Computed values

We ran GGA-PBEsol on orthorhombic Fe2LaNP (#63) and found that its energy of formation is -0.97 eV/atom. When triclinic AgCo8CuRu6 (#1) is calculated with r²SCAN (remark: doubtful: it includes the strain energy of another functional's geometry), the energy of formation is 0.24 eV/atom. We ran HSE on rhombohedral BiCs2I6In (#148) and found that its energy of formation is -1.10 eV/atom. When hexagonal InLaRu (#189) is calculated with r²SCAN, the energy of formation is -0.39 eV/atom.